DFT-r2SCAN gives Ti2VB2 (P4/mbm) an avg. Bader vol. (Ti) of 9.4 Å3, an avg. Bader vol. (V) of 12.7 Å3 and an avg. Bader vol. (B) of 12.4 Å3.

DFT-r2SCAN gives Sr2Zn2As3 (C2/m) an avg. Bader vol. (Sr) of 19.3 Å3, an avg. Bader vol. (Zn) of 15.9 Å3 and an avg. Bader vol. (As) of 32.5 Å3.

DFT-r2SCAN gives La$_2$ZrIrP$_2$O$_2$ (P$\bar{4}$m2, No. 115) an avg. Bader vol. (La) of 19.6 Å3, an avg. Bader vol. (Zr) of 13.2 Å3, an avg. Bader vol. (Ir) of 23.5 Å3, an avg. Bader vol. (P) of 23.9 Å3 and an avg. Bader vol. (O) of 13.3 Å3.

DFT-r2SCAN predicts that Ca$_2$Pt$_4$ZnGa$_3$ (P$\bar{4}$m2, No. 115) has an avg. Bader vol. (Ca) of 13.4 Å3, an avg. Bader vol. (Pt) of 25.0 Å3, an avg. Bader vol. (Zn) of 13.7 Å3 and an avg. Bader vol. (Ga) of 14.6 Å3.

r2SCAN+rVV10 gives Hg$_3$Tl$_6$SeS$_2$ (C2/m, No. 12) an avg. Bader vol. (Hg) of 33.4 Å3, an avg. Bader vol. (Tl) of 28.3 Å3, an avg. Bader vol. (Se) of 31.4 Å3 and an avg. Bader vol. (S) of 27.1 Å3.

DFT-r2SCAN gives WO2(SeO3) (Cc) an avg. Bader vol. (W) of 9.1 Å3, an avg. Bader vol. (Se) of 13.7 Å3 and an avg. Bader vol. (O) of 15.0 Å3.

DFT-r2SCAN predicts that BaMg$_8$Ag$_4$ (I4/mmm, No. 139) has an avg. Bader vol. (Ba) of 28.9 Å3, an avg. Bader vol. (Mg) of 12.3 Å3 and an avg. Bader vol. (Ag) of 40.0 Å3.

DFT-r2SCAN gives Y$_3$Ir$_2$Ga$_7$ (Cmmm, No. 65) an avg. Bader vol. (Y) of 15.9 Å3, an avg. Bader vol. (Ir) of 25.8 Å3 and an avg. Bader vol. (Ga) of 19.0 Å3.